DFT results

cubic gallium arsenide, H–vacancy defect pair (H_i–V_As), q = 0, point group Cs by DFT (r2SCAN) (remark: the cell may be too small) -> defect bond length d_H-Ga from a single-k-point calculation in the 64-site supercell 1.564 angstrom, net spin magnetic moment 0 μ_B